optB86b-vdW predicts that a parallel bilayer of WGe2N4 sliding from AbBcBbA BcCaCcB to AbBcBbA CaAbAaC stacking (sites lettered from the bottom, anions in capitals) (remark: not checked against measurements; this method probably binds layers somewhat too strongly) has an interlayer binding energy of 26.35 meV/Å², a sliding barrier of 15.18 meV per unit cell and a sliding barrier per area of 1.935 meV/Å².